Relaxed structures from a DFT study of Zn on Hf's site near the interface of amorphous HfO2 on amorphous InGa3Zn2O8

They can include metastable forms and reference structures, such as a clean host or a free molecule. Learned potentials proposed many of the starting structures, and made any amorphous part.

A periodic cell (Ga30Hf39In10O160Zn21, charge +4), relaxed in r2SCAN:
260
Lattice="11 0 0 0 11 0 0 0 25.96" pbc="T T T"
Ga 0.862 4.742 0.177
O 0.554 1.214 0.395
Ga 1.769 9.228 0.533
O 4.457 5.67 0.731
O 0.603 7.812 0.655
O 4.265 10.928 0.663
O 10.195 5.716 0.893
O 3.447 8.394 0.892
Zn 4.686 1.833 1.024
In 9.639 2.389 1.093
O 7.586 9.843 1.357
O 7.173 5.809 1.628
O 1.79 5.399 1.681
Zn 7.192 0.745 1.765
Zn 7.058 7.872 1.78
In 9.73 9.759 1.82
O 0.952 10.224 1.904
Zn 5.664 4.536 2.045
Ga 1.326 1.22 2.123
Ga 4.463 9.712 2.094
O 3.086 1.96 2.192
O 6.168 2.563 2.158
Ga 0.464 6.683 2.213
O 9.001 7.727 2.308
O 0.505 2.966 2.37
O 9.234 0.786 2.457
Ga 8.85 5.523 2.524
In 3.417 6.713 2.455
O 8.804 3.644 2.579
Zn 2.613 3.779 2.716
O 5.209 8.024 2.84
O 5.724 0.014 3.014
O 1.641 7.789 3.105
O 4.218 4.872 3.383
O 10.534 5.732 3.519
O 3.287 10.103 3.458
Zn 3.976 0.942 3.721
Zn 7.471 2.791 3.673
Ga 1.438 9.591 3.708
Ga 0.145 4.021 3.877
O 1.11 0.694 4.02
O 10.237 9.599 3.976
O 8.094 6.022 4.248
In 10.021 0.764 4.482
In 9.002 7.913 4.481
Ga 6.697 10.628 4.522
O 1.877 4.24 4.561
Ga 5.396 7.857 4.703
O 7.05 8.862 4.71
O 7.958 0.992 4.922
O 3.431 6.912 4.866
O 10.229 2.93 5.036
O 6.568 3.515 5.171
Ga 3.435 5.062 5.17
O 3.622 1.934 5.271
Ga 7.16 5.181 5.549
O 1.577 9.316 5.571
O 5.83 6.414 5.723
O 5.833 0.275 6.013
In 1.815 1.217 5.995
Ga 2.731 8.046 6.128
Zn 4.976 2.891 6.188
O 4.542 8.717 6.348
O 9.698 7.899 6.438
O 10.745 0.324 6.516
Zn 10.968 9.322 6.651
Ga 7.421 1.188 6.763
Ga 10.408 3.4 6.798
O 4.011 4.526 6.86
Ga 4.682 10.412 7.124
O 0.988 2.603 7.344
O 10.505 5.142 7.31
O 7.899 5.231 7.266
O 2.974 0.046 7.389
Zn 5.638 7.263 7.401
O 9.015 2.338 7.549
O 6.238 2.367 7.62
Ga 9.107 6.624 7.61
O 1.996 7.472 7.712
O 8.254 10.809 7.776
Ga 9.899 0.644 8.191
O 7.364 7.696 8.245
Zn 0.915 5.902 8.251
O 0.346 9.901 8.636
In 7.677 3.671 8.677
O 5.697 10.501 8.664
Ga 4.2 4.732 8.79
Ga 7.424 9.479 8.831
O 4.531 6.709 8.89
Ga 2.15 10.398 8.906
Zn 1.757 2.691 9.018
Zn 5.43 1.632 9.218
O 3.773 2.917 9.188
O 10.181 6.945 9.193
Ga 2.822 7.447 9.437
O 6.009 4.691 9.62
O 2.353 5.533 9.596
O 3.426 9.233 9.566
O 1.95 0.828 10.004
O 9.894 1.092 10.015
Ga 10.699 8.731 9.96
O 7.136 2.118 10.112
O 8.953 9.408 10.086
In 6.332 6.729 10.174
O 8.859 4.233 10.442
O 6.427 8.934 10.478
O 1.297 7.934 10.599
Ga 4.858 9.988 10.569
Ga 9.551 5.947 10.682
O 4.812 0.82 10.815
O 1.193 3.223 10.777
Ga 8.323 1.034 11.021
Zn 0.452 0.531 11.13
O 8.156 6.958 11.204
In 3.252 2.126 11.256
Ga 1.857 4.921 11.407
Zn 7.223 3.584 11.547
Ga 7.98 8.93 11.633
O 3.566 4.165 11.703
O 10.975 5.4 11.698
O 5.066 6.832 11.864
O 0.061 9.717 11.91
In 10.279 3.269 12.045
O 7.773 10.781 12.242
O 4.524 9.571 12.349
O 8.359 2.219 12.509
Ga 4.774 5.187 12.535
Ga 1.113 8.18 12.496
O 0.002 1.429 12.818
O 2.113 6.477 12.809
O 2.83 1.131 13.022
O 6.303 4.292 12.986
Zn 5.671 8.23 13.11
O 1.279 3.837 13.34
O 7.547 8.401 13.317
O 10.588 7.48 13.435
Zn 10.411 10.613 13.484
Zn 3.466 10.396 13.632
O 9.672 4.343 13.85
Hf 0.283 5.601 13.899
O 2.108 8.807 14.047
Hf 7.478 0.92 14.124
Hf 1.532 2.074 14.193
O 4.378 5.384 14.391
Zn 8.953 7.691 14.399
Hf 3.239 7.074 14.624
O 5.774 2.149 14.693
O 9.032 10.825 14.791
O 4.965 8.109 14.913
Hf 5.823 4.147 15.048
O 0.69 0.207 15.116
O 1.805 5.767 15.317
O 6.201 10.73 15.286
O 8.485 2.265 15.403
O 3.004 2.49 15.571
O 3.421 10.667 15.563
O 7.416 5.18 15.682
O 10.302 5.925 15.74
O 0.263 2.676 15.871
Hf 9.187 4.213 15.856
O 8 8.021 16.003
Hf 4.697 1.117 16.128
Hf 1.624 9.681 16.128
Hf 10.001 1.046 16.18
Hf 6.21 8.95 16.404
O 2.755 7.781 16.548
O 0.109 8.249 16.517
O 5.49 3.934 17.016
Hf 0.985 6.489 16.976
Hf 1.964 3.042 17.272
O 10.305 10.461 17.387
O 0.004 4.266 17.481
O 5.531 7.226 17.507
Hf 9.225 8.595 17.548
O 6.027 1.21 17.658
Hf 6.913 5.709 17.833
O 7.608 9.786 17.841
O 3.603 1.92 17.941
O 8.456 4.247 17.862
O 2.261 10.057 17.922
O 9.481 1.73 18.038
O 2.348 4.876 18.005
O 5.037 9.7 18.004
O 10.844 5.435 18.433
Hf 3.722 8.111 18.431
O 1.127 1.704 18.494
O 8.414 6.948 18.504
Hf 5.415 2.872 18.819
O 1.601 7.456 18.871
Hf 9.91 3.43 19.081
Hf 10.076 0.153 19.317
Hf 2.729 0.5 19.326
Hf 6.43 10.885 19.254
O 6.045 4.892 19.405
O 10.195 8.862 19.375
O 3.808 6.519 19.724
O 7.026 2.185 19.868
Hf 1.759 5.572 19.897
O 4.71 0.881 20.034
O 3.232 9.377 20.109
O 0.666 3.818 20.248
Zn 9.481 6.814 20.18
O 0.852 10.824 20.246
O 8.312 10.755 20.224
O 4.26 3.382 20.419
O 8.911 4.696 20.502
Hf 0.988 8.759 20.498
O 9.817 1.962 20.586
O 6.152 9.567 20.925
O 0.355 6.737 21.042
O 2.417 1.623 21.113
Hf 4.731 5.246 21.126
Hf 7.668 3.085 21.542
O 8.264 7.468 21.501
Hf 0.588 2.194 21.552
O 2.612 5.451 21.699
Hf 8.137 9.455 21.82
O 9.308 4.57 21.892
Hf 4.351 8.98 21.86
O 10.34 9.425 21.883
Hf 4.23 1.94 22.008
O 6.647 4.789 22.004
O 5.253 7.077 22.042
O 2.261 8.315 22.134
O 4.208 10.878 22.515
O 6.234 2.055 22.582
O 4.234 3.894 22.892
Hf 7.073 6.613 22.888
Hf 1.602 6.629 23.026
O 0.46 0.804 23.206
O 8.644 2.496 23.246
O 0.511 3.323 23.168
O 7.134 8.592 23.504
O 8.7 10.548 23.508
Hf 10.691 10.028 23.731
O 0.25 8.044 23.891
O 3.183 1.619 24.035
Hf 9.653 4.16 23.951
O 4.261 8.825 24.014
O 8.636 6.104 24.308
O 3.09 6.276 24.354
Hf 7.034 2.058 24.548
O 0.309 5.634 24.465
O 5.798 5.853 24.498
Hf 3.899 10.756 24.563
O 6.032 0.18 24.675
Hf 1.275 2.023 24.683
Hf 4.092 4.385 24.777
O 1.869 10.194 24.938
Hf 7.477 9.851 25.147
O 8.106 3.694 25.331
Hf 10.144 7.202 25.326
Hf 4.603 7.357 25.362
O 5.371 2.939 25.456
O 10.678 3.356 25.523
O 2.31 3.701 25.484
O 9.555 9.22 25.547
Zn 7.231 5.33 25.742
O 8.13 1.027 25.947
O 6.338 8.226 25.937

A periodic cell (Ga30Hf39In10O160Zn21, charge -1, net moment 1 μB), relaxed in r2SCAN:
260
Lattice="11 0 0 0 11 0 0 0 25.96" pbc="T T T"
Ga 0.895 4.845 0.181
O 5.8 8.802 0.314
O 0.734 1.235 0.36
Ga 1.733 9.24 0.449
O 4.16 0.037 0.626
O 0.586 7.814 0.621
O 4.479 5.689 0.691
O 10.121 5.696 0.831
O 3.329 8.352 0.861
Zn 4.766 1.862 0.994
In 9.737 2.387 1.112
O 7.843 9.745 1.375
Zn 7.148 7.858 1.571
Zn 7.367 0.666 1.699
O 1.744 5.443 1.722
O 7.224 5.86 1.702
Ga 4.657 9.624 1.832
In 9.891 9.759 1.869
O 1.04 10.229 1.918
Zn 5.69 4.617 2.027
Ga 1.439 1.219 2.106
O 6.098 2.679 2.148
O 3.152 2.01 2.191
Ga 0.317 6.815 2.259
O 0.545 2.901 2.391
In 3.36 6.746 2.432
O 9.511 7.719 2.447
O 9.372 0.78 2.455
Ga 8.898 5.438 2.537
O 8.809 3.582 2.568
Zn 2.665 3.815 2.681
O 5.167 7.931 2.834
O 5.885 0.011 2.874
O 1.618 7.811 3.144
O 3.504 10.077 3.314
O 4.216 4.931 3.364
O 10.582 5.61 3.507
Zn 4.116 0.924 3.612
Zn 7.408 2.771 3.601
Ga 1.722 9.624 3.666
Ga 0.237 3.969 3.884
O 1.221 0.65 4.015
O 10.125 9.695 4.226
O 8.152 6.006 4.253
Ga 6.768 10.61 4.432
In 10.084 0.823 4.476
In 8.974 7.918 4.489
O 1.952 4.133 4.586
Ga 5.373 7.836 4.66
O 7.034 8.832 4.667
O 7.993 0.997 4.894
O 3.383 6.873 4.918
O 10.291 2.915 5.055
O 6.573 3.539 5.114
O 3.745 1.838 5.224
Ga 3.473 5.035 5.157
Ga 7.18 5.176 5.527
O 1.682 9.342 5.537
O 5.847 6.412 5.702
O 5.897 0.191 5.95
In 1.917 1.248 5.969
Zn 5.041 2.856 6.152
Ga 2.724 8.011 6.175
O 4.543 8.68 6.341
Zn 10.888 9.393 6.299
O 9.725 7.855 6.435
O 10.844 0.368 6.532
Ga 7.466 1.106 6.736
Ga 10.462 3.357 6.824
O 4.066 4.485 6.84
Ga 4.723 10.384 7.078
O 1.107 2.662 7.299
O 10.516 5.103 7.349
O 7.913 5.2 7.254
O 3.024 0.039 7.392
Zn 5.64 7.249 7.386
O 6.308 2.301 7.564
O 9.089 2.287 7.57
Ga 9.118 6.597 7.611
O 1.986 7.449 7.75
O 8.319 10.734 7.745
Ga 9.962 0.541 8.213
O 7.366 7.658 8.243
Zn 0.902 5.886 8.31
In 7.7 3.602 8.647
O 5.75 10.428 8.596
O 0.324 9.921 8.666
Ga 4.23 4.683 8.762
Ga 7.411 9.445 8.833
O 4.522 6.662 8.866
Ga 2.15 10.369 8.874
Zn 1.77 2.684 9.022
Zn 5.455 1.536 9.17
O 3.773 2.907 9.181
O 10.176 6.929 9.204
Ga 2.821 7.411 9.472
O 6.029 4.649 9.581
O 2.338 5.516 9.645
O 3.42 9.2 9.556
O 1.956 0.803 9.981
O 9.885 1.037 10.032
Ga 10.686 8.732 9.973
O 7.154 2.088 10.088
O 8.915 9.365 10.115
In 6.316 6.683 10.167
O 8.853 4.206 10.435
O 6.382 8.887 10.488
O 1.283 7.91 10.616
Ga 9.535 5.922 10.684
Ga 4.804 9.923 10.665
O 4.824 0.743 10.792
O 1.122 3.188 10.754
Ga 8.301 0.995 11.019
Zn 0.465 0.51 11.123
In 3.303 2.051 11.219
O 8.129 6.912 11.194
Ga 1.819 4.841 11.438
Zn 7.182 3.538 11.511
O 3.525 4.079 11.738
O 10.951 5.384 11.709
Ga 7.918 8.878 11.667
O 5.04 6.744 11.831
O 0.053 9.685 11.904
In 10.233 3.238 12.039
O 7.703 10.747 12.223
O 4.383 9.411 12.371
O 8.318 2.179 12.509
Ga 4.724 5.135 12.543
Ga 1.085 8.13 12.519
O 10.962 1.393 12.792
O 2.08 6.431 12.851
O 2.805 1.056 12.975
O 6.259 4.23 12.967
Zn 5.613 8.137 13.15
O 1.252 3.801 13.319
O 7.504 8.331 13.344
O 10.54 7.445 13.436
Zn 10.379 10.567 13.471
Zn 3.414 10.305 13.673
O 9.655 4.295 13.846
Hf 0.238 5.569 13.914
Hf 7.417 0.893 14.098
Hf 1.517 2.012 14.137
O 2.019 8.731 14.114
O 4.341 5.347 14.4
Zn 8.887 7.591 14.435
O 5.704 2.113 14.688
Hf 3.158 7.021 14.704
O 8.967 10.791 14.749
O 0.647 0.123 15.04
Hf 5.802 4.112 15.04
O 4.891 8.056 14.957
O 6.131 10.691 15.25
O 8.409 2.231 15.376
O 1.711 5.69 15.371
O 2.949 2.456 15.554
O 3.323 10.636 15.579
O 0.229 2.554 15.746
O 7.389 5.143 15.651
O 10.188 5.92 15.722
Hf 9.18 4.146 15.888
Hf 9.952 1.003 16.13
Hf 4.625 1.064 16.12
O 7.959 7.977 16.051
Hf 1.481 9.616 16.191
Hf 6.176 8.93 16.396
O 2.662 7.729 16.592
O 0.027 8.149 16.602
O 5.437 3.959 17.005
Hf 0.832 6.334 17.085
Hf 1.87 3.023 17.238
O 10.973 4.115 17.309
O 10.392 10.435 17.302
O 5.488 7.223 17.511
O 5.997 1.227 17.604
Hf 9.185 8.552 17.628
O 8.427 4.271 17.819
Hf 6.883 5.705 17.811
O 7.613 9.826 17.803
O 3.571 1.934 17.927
O 5.019 9.721 17.947
O 2.255 10.019 17.929
O 9.494 1.757 17.965
O 2.262 4.864 18.018
O 1.121 1.62 18.436
Hf 3.676 8.121 18.422
O 8.302 6.961 18.561
Hf 5.364 2.862 18.785
O 10.758 5.704 18.785
O 1.599 7.497 18.933
Hf 9.944 3.547 19.072
Hf 10.161 0.204 19.245
Hf 6.478 10.936 19.232
Hf 2.759 0.473 19.322
O 6.073 4.852 19.404
O 10.198 8.959 19.361
O 3.795 6.49 19.679
O 6.999 2.149 19.803
Hf 1.722 5.604 19.931
O 4.726 0.904 19.991
O 3.298 9.406 20.093
O 0.76 3.794 20.223
Zn 9.398 6.46 20.234
O 8.366 10.804 20.174
O 0.904 10.833 20.253
O 4.297 3.4 20.443
O 9.944 1.918 20.477
Hf 0.924 8.762 20.53
O 8.987 4.488 20.594
O 6.193 9.623 20.859
O 2.467 1.621 21.096
Hf 4.712 5.299 21.134
O 0.37 6.757 21.182
Hf 7.598 3.226 21.382
O 8.284 7.528 21.423
Hf 0.628 2.184 21.514
O 2.63 5.502 21.72
Hf 4.4 9.03 21.829
Hf 8.203 9.512 21.775
O 10.358 9.481 21.87
Hf 4.268 1.986 22.025
O 6.649 4.892 21.99
O 5.26 7.132 21.973
O 2.285 8.384 22.129
O 4.317 10.932 22.5
O 6.256 2.092 22.578
O 4.272 3.967 22.908
Hf 7.121 6.708 22.87
O 8.686 2.759 23.029
Hf 1.596 6.705 23.037
O 0.517 3.396 23.097
O 0.499 0.887 23.213
O 7.072 8.684 23.43
O 8.74 10.561 23.508
O 8.89 6.005 23.771
Hf 10.787 10.075 23.753
O 0.223 8.079 23.851
O 3.239 1.642 24.005
Hf 9.742 4.196 23.996
O 4.266 8.858 23.958
O 3.125 6.334 24.357
Hf 7.098 2.119 24.506
O 0.377 5.681 24.504
O 5.901 6.037 24.533
Hf 4.019 10.787 24.554
O 6.157 0.202 24.743
Hf 1.353 2.097 24.663
Hf 4.155 4.461 24.807
O 1.906 10.184 24.853
Hf 7.638 9.74 25.173
O 8.118 3.825 25.256
Hf 10.062 7.268 25.316
Hf 4.591 7.438 25.349
O 5.432 2.962 25.381
O 2.373 3.774 25.473
O 10.762 3.376 25.55
O 9.836 9.515 25.551
Zn 7.438 5.573 25.735
O 8.096 7.598 25.664
O 8.238 1.181 25.95

A periodic cell (Ga30Hf39In10O160Zn21, charge +1, net moment 1 μB), relaxed in r2SCAN:
260
Lattice="11 0 0 0 11 0 0 0 25.96" pbc="T T T"
Ga 0.874 4.77 0.153
O 0.586 1.227 0.378
Ga 1.789 9.234 0.533
O 0.637 7.81 0.638
O 4.481 5.674 0.72
O 4.277 10.926 0.661
O 10.21 5.724 0.871
O 3.465 8.396 0.894
Zn 4.719 1.831 1.014
In 9.676 2.385 1.085
O 7.63 9.853 1.343
O 7.192 5.816 1.622
Zn 7.233 0.759 1.748
O 1.79 5.409 1.673
Zn 7.071 7.891 1.795
In 9.727 9.769 1.833
O 0.957 10.227 1.902
Zn 5.688 4.535 2.034
Ga 1.347 1.211 2.119
O 6.183 2.57 2.135
Ga 4.475 9.713 2.098
O 3.104 1.951 2.18
Ga 0.444 6.699 2.207
O 9.094 7.717 2.312
O 0.531 2.951 2.364
In 3.416 6.709 2.446
O 9.278 0.803 2.47
Ga 8.86 5.521 2.514
O 8.839 3.645 2.562
Zn 2.617 3.773 2.695
O 5.207 8.017 2.847
O 5.725 0.005 3.006
O 1.637 7.789 3.101
O 4.22 4.868 3.362
O 10.547 5.714 3.512
O 3.284 10.099 3.453
Zn 7.484 2.804 3.637
Zn 3.993 0.939 3.719
Ga 1.442 9.588 3.717
Ga 0.15 4.005 3.862
O 1.131 0.689 4.031
O 10.255 9.609 3.996
O 8.108 6.023 4.241
In 10.041 0.767 4.496
O 1.88 4.222 4.546
In 9.034 7.903 4.475
Ga 6.714 10.616 4.494
Ga 5.41 7.848 4.704
O 7.072 8.848 4.681
O 7.975 0.967 4.929
O 3.43 6.881 4.864
O 10.235 2.928 5.037
O 6.56 3.534 5.111
Ga 3.438 5.028 5.151
O 3.643 1.936 5.264
Ga 7.175 5.17 5.539
O 1.577 9.274 5.575
O 5.857 6.416 5.728
O 5.839 0.233 5.988
In 1.848 1.23 6.002
Ga 2.732 8.005 6.133
Zn 5.011 2.881 6.178
O 4.543 8.685 6.333
O 9.705 7.882 6.442
O 10.779 0.317 6.534
Zn 10.977 9.309 6.669
Ga 7.422 1.129 6.765
Ga 10.42 3.396 6.802
O 4.033 4.519 6.84
Ga 4.697 10.377 7.117
O 1.017 2.626 7.328
O 10.513 5.138 7.314
O 7.915 5.199 7.256
O 2.985 0.011 7.38
Zn 5.641 7.243 7.413
O 6.279 2.337 7.584
O 9.052 2.318 7.559
Ga 9.098 6.614 7.622
O 2.002 7.443 7.723
O 8.281 10.769 7.776
Ga 9.906 0.631 8.201
O 7.376 7.664 8.249
Zn 0.901 5.891 8.297
O 5.733 10.422 8.621
In 7.678 3.629 8.673
O 0.35 9.865 8.652
Ga 4.204 4.704 8.776
O 4.522 6.678 8.886
Ga 7.413 9.449 8.851
Ga 2.159 10.374 8.904
Zn 1.744 2.707 9.027
Zn 5.442 1.569 9.19
O 3.745 2.923 9.17
O 10.183 6.932 9.205
Ga 2.819 7.421 9.46
O 6.01 4.664 9.595
O 2.335 5.521 9.637
O 3.426 9.205 9.565
O 1.934 0.817 9.978
O 9.889 1.051 10.028
Ga 10.691 8.729 10.005
O 7.152 2.104 10.108
O 8.932 9.378 10.123
In 6.319 6.691 10.192
O 8.859 4.213 10.445
O 6.406 8.894 10.494
O 1.294 7.908 10.622
Ga 9.543 5.926 10.689
Ga 4.829 9.938 10.652
O 4.804 0.759 10.788
O 1.134 3.2 10.78
Ga 8.307 1.013 11.027
Zn 0.46 0.528 11.138
In 3.287 2.07 11.214
O 8.141 6.921 11.201
Ga 1.83 4.865 11.443
Zn 7.202 3.552 11.539
O 3.534 4.095 11.736
O 10.954 5.389 11.729
Ga 7.938 8.891 11.674
O 5.053 6.754 11.859
O 0.072 9.698 11.906
In 10.255 3.25 12.067
O 7.718 10.768 12.238
O 4.439 9.427 12.366
O 8.349 2.197 12.523
Ga 4.739 5.137 12.546
Ga 1.117 8.146 12.518
O 10.986 1.401 12.822
O 2.094 6.434 12.855
O 2.824 1.069 12.979
O 6.281 4.251 12.993
Zn 5.65 8.147 13.16
O 1.263 3.815 13.352
O 10.577 7.476 13.445
O 7.539 8.348 13.352
Zn 10.401 10.567 13.489
Zn 3.477 10.338 13.646
O 9.678 4.309 13.893
Hf 0.252 5.598 13.927
Hf 7.446 0.911 14.107
Hf 1.55 2.028 14.148
O 2.079 8.749 14.092
O 4.335 5.342 14.405
Zn 8.921 7.625 14.447
O 5.747 2.131 14.696
Hf 3.187 7.026 14.695
O 8.99 10.82 14.77
O 4.914 8.063 14.963
O 0.644 0.11 15.084
Hf 5.795 4.124 15.055
O 6.16 10.718 15.276
O 8.45 2.269 15.407
O 1.711 5.738 15.389
O 3.013 2.489 15.544
O 3.382 10.657 15.561
O 7.37 5.18 15.702
O 10.168 6.001 15.729
O 0.325 2.516 15.806
Hf 9.152 4.218 15.895
O 7.958 8.048 16.042
Hf 4.658 1.103 16.13
Hf 1.593 9.629 16.141
Hf 9.963 1.03 16.152
Hf 6.165 8.959 16.408
O 2.699 7.764 16.595
O 0.054 8.248 16.602
O 5.437 3.935 17.014
Hf 0.825 6.416 17.083
Hf 1.924 3.081 17.225
O 10.991 4.15 17.235
O 10.225 10.498 17.413
O 5.476 7.243 17.528
O 6.002 1.23 17.648
Hf 9.173 8.624 17.601
Hf 6.873 5.745 17.837
O 3.573 1.938 17.928
O 8.458 4.333 17.895
O 7.559 9.831 17.855
O 2.198 10.134 17.918
O 9.522 1.836 17.996
O 2.261 4.911 18.033
O 4.991 9.735 17.989
Hf 3.689 8.13 18.443
O 1.118 1.816 18.545
O 8.274 7.026 18.536
Hf 5.376 2.88 18.814
O 10.772 5.755 18.776
O 1.618 7.547 18.923
Hf 10.038 3.595 19.007
Hf 10.051 0.274 19.303
Hf 2.711 0.545 19.325
Hf 6.424 10.926 19.259
O 6.011 4.893 19.396
O 10.178 8.875 19.408
O 3.802 6.544 19.733
O 6.983 2.166 19.858
Hf 1.728 5.647 19.933
O 4.687 0.906 20.027
Zn 9.54 6.797 20.102
O 3.225 9.44 20.113
O 8.322 10.81 20.231
O 0.81 10.901 20.249
O 0.703 3.879 20.311
O 4.239 3.398 20.424
O 9.811 2.063 20.541
O 8.896 4.695 20.496
Hf 0.978 8.818 20.517
O 6.172 9.59 20.908
O 2.421 1.633 21.14
Hf 4.727 5.261 21.13
O 0.417 6.833 21.172
Hf 0.585 2.215 21.531
Hf 7.705 3.085 21.493
O 8.319 7.47 21.46
O 2.635 5.499 21.726
Hf 8.174 9.457 21.802
O 9.303 4.65 21.89
Hf 4.368 9.008 21.854
O 10.353 9.46 21.905
Hf 4.247 1.962 22.01
O 6.656 4.789 21.978
O 5.287 7.101 22.017
O 2.301 8.396 22.16
O 4.248 10.902 22.519
O 6.258 2.066 22.561
Hf 7.116 6.617 22.841
O 4.249 3.908 22.892
Hf 1.628 6.698 23.028
O 0.468 0.828 23.209
O 8.68 2.509 23.201
O 0.52 3.338 23.156
O 7.177 8.594 23.473
O 8.704 10.568 23.503
Hf 10.691 10.062 23.75
Hf 9.667 4.188 23.917
O 0.275 8.09 23.908
O 3.197 1.63 24.034
O 4.296 8.846 24.008
O 8.66 6.146 24.291
O 0.326 5.663 24.445
O 3.119 6.295 24.363
Hf 7.074 2.077 24.524
O 5.82 5.869 24.471
Hf 3.923 10.77 24.564
O 6.057 0.195 24.689
Hf 1.292 2.051 24.67
Hf 4.119 4.408 24.778
O 1.901 10.204 24.943
Hf 7.492 9.853 25.154
O 8.1 3.744 25.254
Hf 10.161 7.224 25.319
O 5.389 2.945 25.437
Hf 4.638 7.372 25.355
O 10.686 3.378 25.506
O 2.326 3.726 25.471
O 9.575 9.238 25.539
Zn 7.25 5.376 25.728
O 8.188 1.081 25.917
O 6.357 8.229 25.916
